{"formula": "breakdown of SiHOH already adsorbed on molybdenum (321) into OH* and SiH*", "xc": "rev-vdW-DF2", "remark": "further bonds break past the saddle", "d(O–Si) at the transition state for the bond being cleaved [Å]": 2.32, "abs(ν_imag) at the TS, rigid slab [1/cm]": 205, "Bader charge on the adsorbate in the transition state (net) [e]": -0.81, "ΔZPE‡ (forward) [eV]": -0.03}
{"formula": "dissociation of adsorbed SiCl3OH into adsorbed SiCl3 and OH on the Si-terminated (112) surface of tetragonal WSi2", "xc": "rev-vdW-DF2", "remark": "the saddle is mainly another motion than the bond's breaking", "d(O–Si) at the transition state for the bond being cleaved [Å]": 1.70, "abs(ν_imag) at the TS, rigid slab [1/cm]": 19, "Bader charge on the adsorbate in the transition state (net) [e]": -0.39, "ΔZPE‡ (forward) [eV]": -0.01}
{"formula": "the reaction SiH2OCH(CH2N(CH3)2)(CH3)* → dmap* + SiH2* on Ni(111)", "case": "dmap: 1-dimethylamino-2-propoxide", "xc": "rev-vdW-DF2", "d(O–Si) at the transition state for the bond being cleaved [Å]": 2.38, "abs(ν_imag) at the TS, rigid slab [1/cm]": 169, "Bader charge on the adsorbate in the transition state (net) [e]": -0.05, "ΔZPE‡ (forward) [eV]": -0.03}
{"formula": "reaction cyclo[C(CF3)CHC(CF3)OSiHO]* → SiHOC(CF3)(CHC(CF3)(O))* on Rh(111)", "xc": "rev-vdW-DF2", "d(O–Si) at the transition state for the bond being cleaved [Å]": 2.50, "abs(ν_imag) at the TS, rigid slab [1/cm]": 51, "Bader charge on the adsorbate in the transition state (net) [e]": -0.06, "ΔZPE‡ (forward) [eV]": -0.05}
{"formula": "SiH3OC(CH3)(CHC(CH3)(O))(ads) → acac(ads) + SiH3(ads) on CoSi2(110) (Co/Si-terminated)", "case": "acac: acetylacetonate", "xc": "rev-vdW-DF2", "remark": "it probably has a faster way to split", "d(O–Si) at the transition state for the bond being cleaved [Å]": 1.98, "abs(ν_imag) at the TS, rigid slab [1/cm]": 285, "Bader charge on the adsorbate in the transition state (net) [e]": -1.99, "ΔZPE‡ (forward) [eV]": -0.07}
{"formula": "the reaction SiIOC(CH3)(CHC(CH3)(O))* → acac* + SiI* on Si-terminated PtSi(011) (axes b < a < c)", "case": "acac: acetylacetonate", "xc": "rev-vdW-DF2", "remark": "a much lower path may exist", "d(O–Si) at the transition state for the bond being cleaved [Å]": 2.71, "abs(ν_imag) at the TS, rigid slab [1/cm]": 84, "Bader charge on the adsorbate in the transition state (net) [e]": -0.57, "ΔZPE‡ (forward) [eV]": -0.08}
{"formula": "SiCl3OCH(CH2N(CH3)2)(CH3)_ad → dmap_ad + SiCl3_ad at the (100) surface of Ni2Si (δ phase, Ni-terminated, b < a < c)", "case": "dmap: 1-dimethylamino-2-propoxide", "xc": "rev-vdW-DF2", "remark": "it probably has a faster way to split; DFT didn't follow the whole path", "d(O–Si) at the transition state for the bond being cleaved [Å]": 2.59, "abs(ν_imag) at the TS, rigid slab [1/cm]": 139, "Bader charge on the adsorbate in the transition state (net) [e]": -0.64, "ΔZPE‡ (forward) [eV]": -0.05}